First-principles data

r2SCAN+SOC predicts that cobalt at the silicon position (site 7 of 7) in Sn8Si7C (space group P1, no. 1) (1/14 substitution) has a DOS within ~0.4 eV of EF of 0.216 states/eV per atom.
DFT (LDA) predicts that a neutral nitrogen vacancy in Ni2LaGeN (space group C2/c, no. 15) (30-atom supercell) has a DOS within ~0.4 eV of EF of 0.608 states/eV per atom.
DFT-r2SCAN gives yttrium at the hafnium position (6-fold site) in Hf3Si2 (space group P4/mbm, no. 127) (1/18 substitution) a DOS within ~0.4 eV of EF of 0.635 states/eV per atom.
DFT-HSE06 predicts that nickel at the ruthenium position in RuTi3 (space group Cmcm, no. 63) (1/8 substitution) has a DOS within ~0.4 eV of EF of 0.547 states/eV per atom.
HSE03+SOC gives cadmium at the aluminum position in 211 MAX phase AlNb2C (1/8 substitution) a DOS within ~0.4 eV of EF of 0.333 states/eV per atom.
SOGGA predicts that SnCu3 (space group I4/mmm, no. 139) has a DOS within ~0.4 eV of EF of 0.291 states/eV per atom.
DFT (LDA) predicts that Ni4Pt3CoFe (space group Cm, no. 8) has a DOS within ~0.4 eV of EF of 1.275 states/eV per atom, a degree of spin polarisation around EF of -35.72 % and a maximum local spin moment of 2.763 Bohr magnetons.
HSE12s+SOC gives Ta2Se (space group P4/nmm, no. 129) a DOS within ~0.4 eV of EF of 0.443 states/eV per atom.
DFT-r2SCAN predicts that a neutral gold vacancy (site 2 of 4) in BiCu4Au8 (space group C2/m, no. 12) (26-atom supercell) has a DOS within ~0.4 eV of EF of 0.344 states/eV per atom.
DFT (LDA) predicts that a neutral aluminum antisite on the platinum site in Al4Ni3Pt (space group I4/mmm, no. 139) (32-atom supercell) has a DOS within ~0.4 eV of EF of 0.362 states/eV per atom.
DFT-HSE06 predicts that a neutral Ge interstitial in Hf3Ge (space group P1) (32-atom cell) has a DOS within ~0.4 eV of EF of 0.474 states/eV per atom.
DFT-r2SCAN gives aluminum at the germanium position in Pt2YGe (space group Pnma, no. 62) (1/8 substitution) a DOS within ~0.4 eV of EF of 0.334 states/eV per atom.
DFT-PBEsol predicts that a neutral tantalum vacancy (site 1 of 2) in Nb2Ta2Ti3N7 (space group Cm, no. 8) (42-atom supercell) has a DOS within ~0.4 eV of EF of 0.464 states/eV per atom.
DFT-HSE06 gives vanadium at the tungsten position in WP2 (space group C2/m, no. 12) (8.33% V doping) a DOS within ~0.4 eV of EF of 0.261 states/eV per atom.
DFT-PBEsol gives Sc4RhNi2 (space group R-3m) a DOS within ~0.4 eV of EF of 0.694 states/eV per atom.
DFT-PBEsol predicts that magnesium at the vanadium position in NbVO4 (space group Pbcn, no. 60) (1/8 substitution) has a DOS within ~0.4 eV of EF of 0.344 states/eV per atom, a degree of spin polarisation around EF of 72.20 %, a total magnetization of the cell of 12.98 Bohr magnetons and a maximum local spin moment of 1.320 Bohr magnetons.
DFT-PBEsol gives Si7C (space group Pm) a DOS within ~0.4 eV of EF of 0.115 states/eV per atom.
MS-B86bl predicts that a neutral gallium antisite on the calcium site (14-fold site) in Ga2MgCa5 (space group Fmmm, no. 69) (32-atom supercell) has a DOS within ~0.4 eV of EF of 0.774 states/eV per atom.
DFT-PBEsol predicts that a neutral nitrogen vacancy (site 1 of 3) in VNb4N5 (space group P-6m2, no. 187) (40-atom supercell) has a DOS within ~0.4 eV of EF of 0.262 states/eV per atom.
DFT-HSE06 gives Ag5Al7 (space group Pm) a DOS within ~0.4 eV of EF of 0.276 states/eV per atom.
DFT-HSE06 gives W3V2N5 (space group Cm, no. 8) a DOS within ~0.4 eV of EF of 0.409 states/eV per atom.
DFT-HSE06 predicts that the neutral boron interstitial in HfScN2 (space group P63/mmc, no. 194) (32-atom supercell) has a DOS within ~0.4 eV of EF of 0.185 states/eV per atom.
DFT-PBEsol gives Ga substituting for In (12-fold site) in CaZnIn5 (space group P4/mmm) (1 in 20) a DOS within ~0.4 eV of EF of 0.430 states/eV per atom.
DFT-r2SCAN gives germanium at the indium position in BiIn2Mg (space group P4/mmm, no. 123) (1/16 substitution) (remark: doubtful: this method may have relaxed the cell to another structure than the given one) a DOS within ~0.4 eV of EF of 0.392 states/eV per atom.
DFT-r2SCAN predicts that W substituting for Ta (site 2 of 3) in TaSe2 (space group P-6m2) (1 in 16) (remark: doubtful: the cells may differ in a second way, such as a distortion that only some of them made, so their differences needn't come from the stated change) has a DOS within ~0.4 eV of EF of 0.589 states/eV per atom.
WC gives silver at the tantalum position (11-fold site) in Ta5Si3 (space group Fmmm, no. 69) (1/20 substitution) a DOS within ~0.4 eV of EF of 0.349 states/eV per atom.
rVV10 gives ordered TaSe0.75S1.25 (space group Cm, no. 8) a DOS within ~0.4 eV of EF of 0.497 states/eV per atom and an excess enthalpy over a mechanical mixture of R-3m TaS2 and R-3m TaSe2 of 0.391 meV per atom.
DFT-r2SCAN predicts that arsenic at the sulfur position (site 1 of 2) in ScUS3 (space group Cmcm, no. 63) (8.33% As doping) has a DOS within ~0.4 eV of EF of 0.525 states/eV per atom, a degree of spin polarisation around EF of 81.97 %, a total magnetization of the cell of 10.38 Bohr magnetons and a maximum local spin moment of 2.265 Bohr magnetons.
DFT-PBEsol predicts that a neutral vanadium vacancy in Rh6VTa (space group P4/mmm, no. 123) (32-atom supercell) has a DOS within ~0.4 eV of EF of 0.794 states/eV per atom.
DFT-PBEsol predicts that magnesium at the aluminum position (site 3 of 4) in Al2GaN2P (space group P3m1, no. 156) (1/16 substitution) has a DOS within ~0.4 eV of EF of 0.066 states/eV per atom.
HISS predicts that yttrium at the strontium position in PtSrAs (space group I41md, no. 109) (1/10 substitution) has a DOS within ~0.4 eV of EF of 0.289 states/eV per atom.
optB88-vdW gives SnAu9Ca2 (space group C2/m, no. 12) a DOS within ~0.4 eV of EF of 0.368 states/eV per atom.